DFT results

According to PBEsol, LiTl4F5 (I4/m) has an elastic modulus C13 of 22.03 GPa, an elastic modulus C33 of 46.85 GPa, an elastic modulus C44 of 16.84 GPa, a Poisson's ratio from the Hill-averaged bulk and shear moduli of 0.283, a longitudinal acoustic velocity (polycrystalline average) of 2.151 km/s and a S-wave velocity of the polycrystalline material of 1.183 km/s.
According to PBEsol, CeCuGe (No. 194) (+1.6% biaxial strain in the (0001) plane) has an out-of-plane strain normal to (0001) of -2.611 %.
At the r2SCAN level, MgBeGe₂As₄ (No. 82) (remark: without LO-TO splitting) shows an ω_max(Γ) of 475 cm-1.
According to rVV10, SrAu2PdGe (Imm2) has a DOS within ~0.2 eV of EF of 0.464 states/eV per atom.
According to HSE06, As₂GaN₃ (No. 156) (remark: doubtful: it relaxed to a cell whose proportions differ from the given one's by over 8%) has a formation energy from the elements of 0.5 eV atom⁻¹.
According to PBEsol, Ba2H3Br (P-3m1) (+1.5% shear strain between [11-20] and [1-100]) (remark: without LO-TO splitting) has an ω_max(Γ) of 903 cm-1.
According to r2SCAN+SOC, Ba₄Mg₃ZnAl₂ (No. 8) has a V/N of 34 A^3/atom.
At the HSE06 level, Mg₇ZnSn₄ (No. 215) shows a Poisson's ratio from the Hill-averaged bulk and shear moduli of 0.237, a longitudinal acoustic velocity (polycrystalline average) of 4.652 km/s, a S-wave velocity of the polycrystalline material of 2.730 km/s and a ΘD (elastic) of 306.7 K.
According to HSE06, SnSi (No. 38) has a V/N of 27 A^3/atom.
At the HSE06 level, KLaHgBr₆ (No. 149) (at 1 GPa) shows an a-axis length of 7.371 Å, a c-axis lattice parameter of 6.923 Å, a density of 4.374 g/cm³, a nearest-neighbor distance averaged over all atoms of 2.877 Å and a K-site bond length averaged over the 6 nearest neighbours of 3.246 Å.
At the PBEsol level, HfTiNbCu (No. 99) (on the lattice of HfTiNbAu) shows a DOS within ~0.2 eV of EF of 1.250 states/eV per atom, a Fermi velocity averaged over the Fermi surface of 3.083 10⁵ m/s, a direction-averaged Drude plasma frequency of 4.757 eV, an in-plane Drude plasma frequency of 5.089 eV, a Drude plasma energy ħω_p along the c axis of 4.012 eV and a product of resistivity and electron mean free path, averaged over directions of 8.118 10⁻¹⁶ Ω m².
According to LDA, α-elemental bismuth has a DOS within ~0.2 eV of EF of 0.105 states/eV per atom.
At the HSEsol level, Cd₄LaY (No. 216) shows a DOS within ~0.2 eV of EF of 0.571 states/eV per atom.
At the HISS+SOC level, beta-Sn (I41/amd) (-1.5% uniaxial strain along [110]) shows a DOS within ~0.2 eV of EF of 0.398 states/eV per atom and a Fermi velocity averaged over the Fermi surface of 14.46 10⁵ m/s.
According to r2SCAN, Sc₄Se₃STe₂ (No. 5) has a formation energy from the elements of -1.8 eV atom⁻¹.
According to PBEsol, potassium fluoroselenite (KSeO₂F) (No. 11) (+0.8% uniaxial strain along [100]) has a V/N of 18 A^3/atom.